Calculated properties

compound	symmetry	functional	density of states within about 0.4 eV of the Fermi energy [states/eV per atom]
ordered PtSSe0.5Te0.5	P1	HSE06+D3(BJ)	0.176